{"formula": "Sc4InN5", "sg": "C2/m", "case": "(100) surface, 4.6 Å film", "xc": "PBEsol", "surface energy [J/m²]": 3.4}
{"formula": "cubic lanthanum hexaboride", "sg": "Pm-3m", "case": "strontium incorporated on the lanthanum sublattice, 1 in 4", "xc": "LAK", "density of states within about 0.4 eV of the Fermi level [states/eV per atom]": 0.113}
{"formula": "cristobalite-type boron orthophosphate", "case": "neutral phosphorus vacancy, 30-atom cell", "xc": "r2SCAN", "net spin moment of the cell [μB]": 1, "largest spin moment on one atom [μB]": 0.171}
{"formula": "Na12O4BrClI2", "sg": "I4/mmm", "xc": "PBE", "hole mass (harmonic mean over directions) [m_e]": 1.439, "energy of mixing from Na6O2BrI and Na6O2ClI in the P4/mmm structure [meV/atom]": 0.268}